amorphous Si3N4, one H2 molecule, at one cell's bottleneck, in a ring of 5 Si and 5 N atoms, centred 1.87 Å from the nearest atom of the undisturbed glass, closest contact H to N 1.94 Å by r2SCAN+rVV10 (remark: a learned potential made the glass; for the intact gas, which may also react with the glass) → length of the hop over the barrier 3.4 Å, largest net move of an atom of the glass in the hop over the barrier 0.1 Å, barrier of that single hop from its shallower side (at coarser settings) 0.82 eV, barrier of that single hop from its deeper side (at coarser settings) 1.58 eV
amorphous SiO2 of low density, one NH3 molecule, at one cell's bottleneck, in a ring of 9 Si and 9 O atoms, centred 2.58 Å from the nearest atom of the undisturbed glass, closest contact H to O 2.24 Å by r2SCAN+rVV10 (remark: the glass is a bond-switching model) → length of the hop over the barrier 3.6 Å, largest net move of an atom of the glass in the hop over the barrier 0.3 Å, barrier of that single hop from its shallower side (at coarser settings) 0.19 eV, barrier of that single hop from its deeper side (at coarser settings) 0.52 eV
a-SiOCN containing 11 at.% H (Si40O40N18C10H14 cell), one N2 molecule, at one cell's bottleneck, in a ring of 10 Si, 2 C, 2 N and 6 O atoms, centred 2.19 Å from the nearest atom of the undisturbed glass, closest contact N to H 2.31 Å by r2SCAN+rVV10 (remark: the glass is a bond-switching model; for the intact gas, which may also react with the glass) → length of the hop over the barrier 6.3 Å, largest net move of an atom of the glass in the hop over the barrier 0.5 Å, barrier of that single hop from its shallower side (at coarser settings) 0.78 eV, barrier of that single hop from its deeper side (at coarser settings) 1.09 eV
amorphous Ga2O3 network, one He atom, at one cell's bottleneck, in a ring of 5 Ga and 5 O atoms, centred 1.52 Å from the nearest atom of the undisturbed glass, closest contact He to O 1.98 Å by r2SCAN+rVV10 (remark: a learned potential made the glass) → length of the hop over the barrier 3.0 Å, largest net move of an atom of the glass in the hop over the barrier 0.2 Å, barrier of that single hop from its shallower side (at coarser settings) 0.52 eV, barrier of that single hop from its deeper side (at coarser settings) 0.84 eV